r2SCAN ΔSCF on r2SCAN+rVV10 geometries run on amorphous SiO2 with 4.1 OH per nm², C atom (in a molecule with no bond to the surface; bonded to 2 H, C and S) of intact adsorbed EtSH, coverage 0.69 per nm² (remark: not checked against measurements; one small patch, and a learned potential made the glass; the surface is metastable, as it has a lower form) finished: core-level C 1s binding-energy shift (relative to C bonded to 2 H, C and S in gaseous EtSH) = -0.47 eV, initial-state part of the C 1s shift (relative to C bonded to 2 H, C and S in gaseous EtSH) = 0.37 eV, final-state (screening) part of the C 1s shift (relative to C bonded to 2 H, C and S in gaseous EtSH) = -0.84 eV
PBEsol ΔSCF on r2SCAN+rVV10 geometries run on hydroxylated monoclinic HfO2(-111) surface (2.3 terminal OH/nm², 2.3 bridging OH/nm²), C atom (bonded to 3 H and N; one of 2 alike) of intact adsorbed HNMe2, coverage 0.76 per nm² (remark: not checked against measurements) finished: core-level C 1s binding-energy shift (relative to C bonded to 3 H and N in gaseous HNMe2) = -0.85 eV